Compound  Space group  System  Method  Remark  Hall carrier density at 295 K from the absolute value of the average Hall coefficient [×10²² cm⁻³]  Hall-effect mobility at 295 K per nm of carrier mean free path [cm²/(V s)]
Heusler ScPt2Sn  -  r2SCAN structure  PBEsol + Boltzmann transport with a constant mean free path  the same calculation in r2SCAN missed its lab check; the lattice has imaginary phonons at 295 K in one or more functionals  68.6  0.0895
LaB6  Pm-3m  r2SCAN structure  HSE06 + Boltzmann transport with a constant mean free path  the same calculation in r2SCAN missed its lab check  1.44  2.85
LaRh3  P63/mmc, No. 194  r2SCAN structure  r2SCAN + Boltzmann transport with a constant mean free path  this method missed its lab check; the bands' parts of the mean Hall coefficient nearly cancel, so unequal scattering could change even its sign  8.85  0.535
rock-salt HfN  Fm-3m, No. 225  r2SCAN structure  LAK + Boltzmann transport with a constant mean free path  the same calculation in r2SCAN missed its lab check  5.31  1.78
LuMo6S8  R-3, No. 148  r2SCAN structure  r2SCAN + Boltzmann transport with a constant mean free path  this method missed its lab check; so anisotropic that a polycrystal's value can lie far from the mean  0.358  3.69
Ti3AuH3  Pm-3n  r2SCAN structure  r2SCAN + Boltzmann transport with a constant mean free path  this method missed its lab check  1.72  2.12
LuNiPb  P-62m, No. 189  r2SCAN structure  LAK + Boltzmann transport with a constant mean free path  the same calculation in r2SCAN missed its lab check; so anisotropic that a polycrystal's value can lie far from the mean  0.429  6.21
CrB-type NbB  -  r2SCAN structure, axes c < a < b  HSE06 + Boltzmann transport with a constant mean free path  the same calculation in r2SCAN missed its lab check  1.03  4.16